Simulation summary

When BaBePb3 (space group Pm-3m, no. 221) is calculated with r2SCAN, from the optical spectrum, the intraband plasma energy ħω_p is 6.09 eV. When CuLi2Pd (space group P-6m2, no. 187) is calculated with DFT-r2SCAN, the formation energy per atom is -0.2 eV atom⁻¹. We ran r2SCAN+rVV10 on CsF4NbO (space group P4, no. 75) and found that its cell volume per atom is 19 A^3/atom. When Na2Ti3O7 (space group P21/m) is calculated with DFT-r2SCAN, the total (electronic + ionic) dielectric constant is 26. When CaF2HNa (space group R-3m, no. 166) is calculated with DFT-r2SCAN, the calculated E_gap is 4.8 eV. We ran an independent-particle absorption spectrum (r2SCAN, shifted to G0W0's gap) on Ba2GeO6Ti (space group Fm-3m, no. 225) and found that its photon energy at which the absorption coefficient reaches 1 μm⁻¹ is 4.50 eV, its birefringence at 230 nm is 0.000, its refractive index at 230 nm is 2.81 and its calculated offset of the absorption edge above Eg is 0.07 eV. We ran r2SCAN+rVV10 on IOSc (space group P4/nmm, no. 129) and found that its mh* along the heaviest direction is 7.18 m_0, its energy separation between the highest and second-highest valence bands at the VBM k-point is 0.16 eV, its minimum interband spacing to the next-higher band over near-edge electron states is 0.00 eV, its minimum splitting between the top two valence bands near the VBM is 0.00 eV, its absolute CBM offset between spin channels is 0.00 eV and its magnitude of the exchange splitting of the valence band edge is 0.00 eV. When CdNa2O4Sn (space group P2/m, no. 10) is calculated with DFT-r2SCAN, the crystal density is 5.67 g/cm³, the energy above the convex hull of competing phases is 28 meV atom⁻¹ and the energy of cohesion is 3.96 eV atom⁻¹.